ordered Si0.75Ge0.25 [P-4m2, tetragonal] | r2SCAN (remark: doubtful: it includes the strain energy of another functional's geometry) | alloy formation energy referenced to the Fd-3m phases of silicon and germanium 12.55 meV per atom